Relaxed structures from a DFT study of the etch step (*O)SiF3 + FNO(g) → *ONO + SiF4(g) (FNO breaking the last Si-O back bond; once the site has reacted with 2 HF) on α-cristobalite SiO2(101) with 4.9 single silanols per nm²

They can include metastable forms, forms that only their symmetry keeps from distorting, and reference structures, such as a clean host or a free molecule. Many lattices were held, and may come from another functional. Learned potentials proposed many of the starting structures, and made any amorphous part.

A slab (4 F, 17 H, 1 N, 64 O and 32 Si atoms), relaxed in r2SCAN+rVV10 with the first 40 atoms held:
118
Lattice="12.8567 0 0 -2.0524 12.6918 0 0 0 25" pbc="T T F"
H 7.08 2.814 6
H 3.353 5.987 6
H -0.375 9.16 6
H 8.755 12.333 6
H 1.73 0.184 6.474
H 10.859 3.357 6.474
H 7.132 6.53 6.474
H 3.405 9.703 6.474
O 5.86 1.102 7.332
O 2.133 4.275 7.332
O 11.262 7.448 7.332
O 7.535 10.621 7.332
Si 6.589 2.542 7.355
Si 2.862 5.715 7.355
Si -0.866 8.888 7.355
Si 8.264 12.061 7.355
Si 2.254 0.295 7.843
O 9.267 0.518 7.774
Si 11.383 3.467 7.843
O 5.539 3.691 7.774
Si 7.656 6.64 7.843
O 1.812 6.864 7.774
Si 3.929 9.813 7.843
O 10.941 10.037 7.774
O 0 2.816 7.898
O 9.129 5.989 7.898
O 5.402 9.162 7.898
O 1.675 12.335 7.898
Si 5.232 0.017 8.345
O 2.383 1.84 8.29
Si 1.505 3.19 8.345
O 11.512 5.013 8.29
Si 10.634 6.363 8.345
O 7.785 8.186 8.29
Si 6.907 9.536 8.345
O 4.058 11.358 8.29
O 7.806 2.577 8.414
O 4.078 5.75 8.414
O 0.351 8.923 8.414
O 9.481 12.096 8.414
Si 9.104 1.718 8.85
O 10.407 2.673 8.866
Si 5.378 4.889 8.85
O 6.679 5.847 8.865
Si 1.654 8.066 8.855
O 2.956 9.019 8.865
Si 10.78 11.239 8.852
O -0.774 12.193 8.865
O 5.255 0.663 9.823
O 1.538 3.863 9.809
O 10.667 7.02 9.818
O 6.883 10.18 9.824
O 5.189 4.276 10.334
O 8.925 1.145 10.36
O 1.479 7.5 10.361
O 10.57 10.675 10.353
Si 4.518 0.435 11.238
O 0.076 2.215 11.215
Si 0.86 3.633 11.247
O 9.076 5.491 11.231
O 1.717 11.684 11.202
Si 9.965 6.844 11.254
O 5.571 8.408 11.27
Si 6.21 9.91 11.265
O 3.413 1.604 11.489
O -0.165 4.84 11.563
O 9.013 8.105 11.565
O 5.08 11.024 11.557
Si 9.469 1.486 11.838
Si 5.659 4.433 11.875
Si 1.931 7.723 11.902
Si 11.051 10.91 11.882
O 9.627 3.072 12.072
O 7.155 3.859 12.108
O -0.352 10.259 12.124
O 10.896 0.816 12.161
O 3.404 7.121 12.185
O -1.644 12.481 12.223
H 6.499 0.486 12.306
Si 8.675 4.359 12.319
O 5.743 5.989 12.283
O 2.027 9.287 12.289
Si 12.458 1.175 12.368
O 2.015 3.656 12.382
O 11.115 6.796 12.395
Si 4.978 7.399 12.388
O 7.383 10.021 12.38
Si 1.19 10.671 12.358
H 4.685 10.982 12.448
O 5.552 0.588 12.472
Si 3.288 2.694 12.685
Si -0.409 5.938 12.731
Si 8.715 9.188 12.733
O 4.613 3.617 12.798
O 0.861 6.938 12.836
O 8.397 0.861 12.91
O 9.977 10.195 12.862
O -0.14 1.854 13.825
O 8.898 4.942 13.823
O 1.38 11.396 13.806
O 5.252 8.024 13.879
H 0.782 1.82 14.131
O 2.899 1.944 14.082
O -0.751 5.187 14.136
H 6.191 8.139 14.103
O 8.344 8.421 14.127
F 4.088 11.009 14.13
H 2.32 11.437 14.06
H 3.26 1.057 14.213
H 9.806 4.896 14.156
H -0.384 4.305 14.272
H 8.824 7.614 14.342
Si 8.465 0.657 14.502
F 6.83 11.889 14.888
F 9.524 1.64 15.121
F 7.076 0.964 15.152
N 4.446 9.832 15.332
O 3.491 9.429 15.728

A slab (4 F, 17 H, 1 N, 64 O and 32 Si atoms), relaxed in r2SCAN+rVV10 with the first 40 atoms held:
118
Lattice="12.8567 0 0 -2.0524 12.6918 0 0 0 25" pbc="T T F"
H 7.08 2.814 6
H 3.353 5.987 6
H -0.375 9.16 6
H 8.755 12.333 6
H 1.73 0.184 6.474
H 10.859 3.357 6.474
H 7.132 6.53 6.474
H 3.405 9.703 6.474
O 5.86 1.102 7.332
O 2.133 4.275 7.332
O 11.262 7.448 7.332
O 7.535 10.621 7.332
Si 6.589 2.542 7.355
Si 2.862 5.715 7.355
Si -0.866 8.888 7.355
Si 8.264 12.061 7.355
Si 2.254 0.295 7.843
O 9.267 0.518 7.774
Si 11.383 3.467 7.843
O 5.539 3.691 7.774
Si 7.656 6.64 7.843
O 1.812 6.864 7.774
Si 3.929 9.813 7.843
O 10.941 10.037 7.774
O 0 2.816 7.898
O 9.129 5.989 7.898
O 5.402 9.162 7.898
O 1.675 12.335 7.898
Si 5.232 0.017 8.345
O 2.383 1.84 8.29
Si 1.505 3.19 8.345
O 11.512 5.013 8.29
Si 10.634 6.363 8.345
O 7.785 8.186 8.29
Si 6.907 9.536 8.345
O 4.058 11.358 8.29
O 7.806 2.577 8.414
O 4.078 5.75 8.414
O 0.351 8.923 8.414
O 9.481 12.096 8.414
Si 5.378 4.891 8.847
Si 9.104 1.718 8.852
O 10.408 2.67 8.868
O 6.677 5.851 8.863
Si 1.653 8.065 8.855
O 2.955 9.021 8.864
Si 10.779 11.238 8.852
O -0.775 12.192 8.864
O 5.261 0.612 9.849
O 1.537 3.889 9.796
O 10.667 7.055 9.802
O 6.927 10.16 9.829
O 5.203 4.268 10.324
O 10.548 10.68 10.35
O 8.913 1.141 10.37
O 1.477 7.488 10.356
H 5.367 12.072 11.08
O 0.103 2.251 11.213
Si 0.864 3.681 11.24
O 9.027 5.577 11.19
Si 9.94 6.912 11.228
O 1.608 11.75 11.247
Si 4.48 0.46 11.264
O 5.386 8.603 11.336
Si 6.181 10.011 11.256
O 3.486 1.738 11.436
O -0.175 4.879 11.547
O 8.997 8.183 11.53
O 5.117 11.216 11.453
Si 9.48 1.567 11.833
Si 5.664 4.521 11.855
Si 1.9 7.746 11.902
Si 11.021 10.93 11.879
O 9.629 3.164 11.983
O 10.905 0.894 12.141
O 7.151 3.95 12.139
O 5.746 6.107 12.139
O -0.402 10.244 12.126
O 3.358 7.132 12.227
O 2.002 9.32 12.231
O -1.653 12.503 12.195
Si 8.678 4.442 12.289
Si 12.474 1.21 12.357
O 2.019 3.723 12.372
O 11.078 6.834 12.376
Si 4.922 7.469 12.4
O 7.334 10.073 12.394
Si 1.134 10.678 12.378
O 5.479 0.587 12.527
Si 3.316 2.79 12.664
Si -0.445 5.976 12.712
Si 8.676 9.238 12.719
O 4.613 3.749 12.809
O 0.813 6.985 12.833
O 8.434 0.996 12.946
O 9.924 10.256 12.865
H 3.887 12.491 12.855
O -0.116 1.869 13.821
O 8.948 5.02 13.784
O 5.245 7.977 13.918
O 1.289 11.321 13.858
O 2.933 2.012 14.045
H 0.806 1.83 14.125
H 9.861 4.959 14.107
O -0.812 5.218 14.109
H 6.196 8.011 14.119
O 8.313 8.438 14.098
H 3.417 1.197 14.232
H 2.191 11.284 14.225
H -0.405 4.359 14.275
H 8.812 7.637 14.299
F 3.947 11.334 14.369
Si 8.299 1.166 14.529
F 6.872 1.639 14.952
N 5.191 10.32 14.964
F 9.348 2.209 15.063
F 6.545 12.5 15.267
O 4.94 10.022 16.003

A slab (4 F, 17 H, 1 N, 64 O and 32 Si atoms), relaxed in r2SCAN+rVV10 with the first 40 atoms held:
118
Lattice="12.8567 0 0 -2.0524 12.6918 0 0 0 25" pbc="T T F"
H 7.08 2.814 6
H 3.353 5.987 6
H -0.375 9.16 6
H 8.755 12.333 6
H 1.73 0.184 6.474
H 10.859 3.357 6.474
H 7.132 6.53 6.474
H 3.405 9.703 6.474
O 5.86 1.102 7.332
O 2.133 4.275 7.332
O 11.262 7.448 7.332
O 7.535 10.621 7.332
Si 6.589 2.542 7.355
Si 2.862 5.715 7.355
Si -0.866 8.888 7.355
Si 8.264 12.061 7.355
Si 2.254 0.295 7.843
O 9.267 0.518 7.774
Si 11.383 3.467 7.843
O 5.539 3.691 7.774
Si 7.656 6.64 7.843
O 1.812 6.864 7.774
Si 3.929 9.813 7.843
O 10.941 10.037 7.774
O 0 2.816 7.898
O 9.129 5.989 7.898
O 5.402 9.162 7.898
O 1.675 12.335 7.898
Si 5.232 0.017 8.345
O 2.383 1.84 8.29
Si 1.505 3.19 8.345
O 11.512 5.013 8.29
Si 10.634 6.363 8.345
O 7.785 8.186 8.29
Si 6.907 9.536 8.345
O 4.058 11.358 8.29
O 7.806 2.577 8.414
O 4.078 5.75 8.414
O 0.351 8.923 8.414
O 9.481 12.096 8.414
Si 9.106 1.719 8.849
Si 10.775 11.237 8.85
O 10.408 2.672 8.869
Si 5.378 4.89 8.852
O 6.677 5.849 8.862
Si 1.652 8.067 8.859
O 2.955 9.022 8.863
O -0.776 12.189 8.864
O 5.268 0.609 9.848
O 1.541 3.873 9.805
O 10.664 7.05 9.804
O 6.941 10.154 9.832
O 5.2 4.281 10.336
O 10.513 10.676 10.338
O 8.923 1.124 10.359
O 1.478 7.518 10.371
H 5.46 12.038 10.939
O 0.113 2.231 11.224
O 9.051 5.551 11.201
Si 9.95 6.894 11.235
O 1.596 11.744 11.223
Si 4.509 0.429 11.271
Si 0.878 3.658 11.254
O 5.394 8.611 11.35
Si 6.217 9.996 11.266
O 5.193 11.253 11.44
O 3.549 1.711 11.506
O 8.998 8.156 11.55
O -0.155 4.86 11.569
Si 9.484 1.538 11.831
Si 5.668 4.534 11.868
Si 1.904 7.761 11.92
Si 11.022 10.905 11.858
O 9.628 3.133 11.986
O -0.402 10.196 12.033
O 10.91 0.865 12.133
O 7.154 3.953 12.132
O 5.75 6.118 12.16
O 3.365 7.146 12.227
O -1.642 12.475 12.186
Si 8.687 4.417 12.297
O 1.995 9.33 12.295
Si 12.479 1.179 12.359
O 2.034 3.69 12.386
O 11.094 6.822 12.376
Si 4.927 7.481 12.425
O 7.359 10.057 12.408
Si 1.108 10.685 12.357
O 5.566 0.43 12.5
H 4.103 12.348 12.491
Si 3.34 2.781 12.708
Si -0.43 5.969 12.722
Si 8.698 9.215 12.74
O 4.622 3.762 12.83
O 0.825 6.978 12.843
O 8.417 0.955 12.9
O 9.95 10.23 12.869
O -0.118 1.827 13.827
O 8.972 4.967 13.8
O 1.23 11.442 13.78
O 5.211 8.011 13.934
H 0.8 1.794 14.14
O 2.973 1.996 14.088
H 9.9 4.967 14.084
O -0.813 5.226 14.123
O 8.337 8.437 14.127
H 3.37 1.122 14.212
H 6.144 8.108 14.178
H -0.371 4.394 14.33
H 8.832 7.64 14.347
Si 7.901 0.99 14.406
H 1.446 10.91 14.573
F 6.879 2.143 14.673
F 5.168 12.307 14.757
N 3.714 9.954 15.313
F 9.103 1.179 15.398
F 2.134 10.019 15.815
O 4.365 9.753 16.193

A slab (17 H, 1 N, 64 O and 31 Si atoms), relaxed in r2SCAN+rVV10 with the first 40 atoms held:
113
Lattice="12.8567 0 0 -2.0524 12.6918 0 0 0 25" pbc="T T F"
H 7.08 2.814 6
H 3.353 5.987 6
H -0.375 9.16 6
H 8.755 12.333 6
H 1.73 0.184 6.474
H 10.859 3.357 6.474
H 7.132 6.53 6.474
H 3.405 9.703 6.474
O 5.86 1.102 7.332
O 2.133 4.275 7.332
O 11.262 7.448 7.332
O 7.535 10.621 7.332
Si 6.589 2.542 7.355
Si 2.862 5.715 7.355
Si -0.866 8.888 7.355
Si 8.264 12.061 7.355
Si 2.254 0.295 7.843
O 9.267 0.518 7.774
Si 11.383 3.467 7.843
O 5.539 3.691 7.774
Si 7.656 6.64 7.843
O 1.812 6.864 7.774
Si 3.929 9.813 7.843
O 10.941 10.037 7.774
O 0 2.816 7.898
O 9.129 5.989 7.898
O 5.402 9.162 7.898
O 1.675 12.335 7.898
Si 5.232 0.017 8.345
O 2.383 1.84 8.29
Si 1.505 3.19 8.345
O 11.512 5.013 8.29
Si 10.634 6.363 8.345
O 7.785 8.186 8.29
Si 6.907 9.536 8.345
O 4.058 11.358 8.29
O 7.806 2.577 8.414
O 4.078 5.75 8.414
O 0.351 8.923 8.414
O 9.481 12.096 8.414
Si 9.106 1.721 8.843
O 10.407 2.674 8.868
Si 5.379 4.892 8.853
O 6.679 5.848 8.862
Si 1.651 8.065 8.855
O 2.954 9.021 8.863
Si 10.779 11.238 8.851
O -0.774 12.192 8.863
O 1.521 3.865 9.807
O 10.646 7.035 9.812
O 6.942 10.154 9.829
O 5.289 0.608 9.856
O 8.918 1.115 10.343
O 5.201 4.29 10.339
O 10.56 10.672 10.345
O 1.452 7.498 10.354
H 5.277 11.922 10.865
O 0.03 2.254 11.226
Si 0.831 3.663 11.245
O 9.041 5.539 11.239
Si 9.931 6.891 11.247
Si 4.513 0.472 11.277
O 5.453 8.533 11.327
Si 6.195 9.967 11.253
O 1.66 11.751 11.27
O 3.45 1.696 11.445
O 5.092 11.146 11.408
O -0.185 4.883 11.547
O 8.983 8.158 11.553
Si 9.446 1.509 11.825
Si 5.646 4.515 11.883
Si 1.906 7.733 11.894
Si 11.032 10.931 11.872
O 9.588 3.1 12.009
O -0.378 10.27 12.117
O 10.864 0.844 12.178
O 7.129 3.926 12.159
O 5.738 6.083 12.235
O 3.364 7.105 12.161
O 2.014 9.305 12.247
O -1.664 12.508 12.183
Si 8.663 4.396 12.323
Si 12.433 1.195 12.369
O 1.981 3.682 12.382
O 11.081 6.838 12.386
Si 4.915 7.461 12.426
O 7.342 10.071 12.395
Si 1.164 10.671 12.374
H 6.443 0.484 12.55
O 5.486 0.64 12.555
Si 3.287 2.759 12.666
Si -0.443 5.979 12.715
Si 8.683 9.235 12.732
O 8.285 0.864 12.825
O 4.58 3.721 12.804
O 0.823 6.976 12.835
O 9.942 10.246 12.852
O -0.15 1.841 13.837
O 8.95 4.929 13.831
O 5.095 8.049 13.923
O 1.315 11.317 13.864
H 0.775 1.804 14.132
O 2.911 1.98 14.05
H 9.882 4.95 14.101
O -0.814 5.223 14.114
O 8.34 8.481 14.133
H 3.378 1.155 14.229
H 5.997 8.216 14.225
N 8.431 0.922 14.346
H -0.369 4.39 14.308
H 2.14 11.132 14.321
H 8.849 7.702 14.377
O 9.358 1.505 14.703
